DFT results

* layered hexagonal (held flat) AlN with Mg on 25% of the cation sites and Zr on 25% of the cation sites, with the dopants confined to every second basal plane, stress-free, Al24Mg12Zr12N48 cell: PBEsol (remark: not checked against measurements) energy difference from the wurtzite phase, E − E_wurtzite 42.6 meV per formula unit
* layered hexagonal ZnO with Sn donors on 4.17% of the cation sublattice and compensating metal-site vacancies on 4.17% of it, flat layers imposed, relaxed lattice parameters and positions (zero stress), one Zn₄₄Sn₂O₄₈ SQS, no configurational averaging: PBEsol (remark: not checked against measurements) energy difference from the wurtzite phase, E − E_wurtzite 73.1 meV per formula unit
* oxygen-deficient layered hexagonal ZnO (no buckling allowed) with Na at a cation fraction of 8.33% compensated by vacancies at 4.17% of the oxygen positions, relaxed lattice parameters and positions (zero stress), one Zn₄₄Na₄O₄₆ SQS, no configurational averaging: PBEsol (remark: not checked against measurements) energy difference from the wurtzite phase, E − E_wurtzite 95.7 meV per formula unit
* (Ca, Ge) co-doped layered hexagonal AlN with 4.17% Ca and 4.17% Ge on the cation sites, layers held flat, relaxed lattice parameters and positions (zero stress), one Al₄₄Ca₂Ge₂N₄₈ SQS, no configurational averaging: PBEsol (remark: not checked against measurements) energy difference from the wurtzite phase, E − E_wurtzite 204.1 meV per formula unit